First-principles data

## BaSn2IF5 in Pmma
DFT (r2SCAN) results
density of states effective mass of holes: 1.6 m_0
valence band effective density of states N$_v$ at 300 K: 5.3e+19 per cm³
energy separation between the two highest valence bands: 0.27 eV